Computed values

amorphous InGaZnO4 of low density (5.53 g/cm³), O atom (bonded to 1 In and 2 Ga; 3.66 Å from the defect) at an O vacancy (charge 0; the missing O was bonded to 2 In and 1 Zn; nearest metals In at 1.6 Å, In at 1.9 Å, Zn at 3.4 Å, Zn at 3.4 Å and Zn at 3.5 Å) | r²SCAN (remark: not checked against measurements; a learned potential made the glass; with the core hole its sign may differ) | initial-state O 1s binding-energy shift (relative to its element's mean in the defect-free film) -0.08 eV | initial-state O 1s binding-energy shift (relative to the same atom without the defect) 0.01 eV